First-principles data

Compound & System & Method & Remark & Result \\
\hline
reaction CH3OH* → CH3* + OH* on Rh(111) precovered with 1.9 acac per nm² & 1.57 nm² cell, acac: acetylacetonate & rev-vdW-DF2 & this method missed its lab check on clean surfaces' barriers & activation barrier from the adsorbed reactant 1.84 eV; reverse activation barrier from the separately adsorbed products 1.87 eV; energy of the transition state relative to the gas-phase reactant 0.89 eV \\
SiN on Si-terminated tetragonal WSi$_{2}$(112) & - & r2SCAN+rVV10//rev-vdW-DF2 & the same calculation in rev-vdW-DF2 missed its lab check; the surface itself rearranges & formation energy (against NH3(g), SiH4(g) and H2(g)) -0.10 eV \\